Within DFT-HSE06, an intact C–O bond near the interface between SiO<sub>2</sub> and 4H-SiC(1-100) (0.4 Å into the amorphous SiO2 from interface 1, total charge 0, reaction: C-O + H2 → C-H + H-O) (remark: one path at one site in one model; may include a change elsewhere in the stack; not checked against measurements) is found to have a relative energy of the initial state (zero: separated neutral site and H<sub>2</sub> gas molecule) of 0.41 eV, a transition-state energy, E<sub>TS</sub>, with the bare neutral site and H<sub>2</sub> in the gas phase as the energy zero of 2.95 eV and a formation energy of the final state from the neutral site and gas-phase H<sub>2</sub> of -1.21 eV.
Within r²SCAN+rVV10, regular Al–O bond, near-interface, Al<sub>2</sub>SiO<sub>5</sub> on GaN(0001) (1.4 Å into the amorphous Al2SiO5 from interface 1, the Ga face, (0001), of GaN against Al2SiO5, total charge 0, reaction: Al-O + H2 → Al-H + H-O) (remark: one path at one site in one model; the bonds that change differ from those named; not checked against measurements) is found to have a relative energy of the initial state (zero: separated neutral site and H<sub>2</sub> gas molecule) of 0.48 eV, a transition-state energy, E<sub>TS</sub>, with the bare neutral site and H<sub>2</sub> in the gas phase as the energy zero of 3.08 eV and a formation energy of the final state from the neutral site and gas-phase H<sub>2</sub> of 2.52 eV.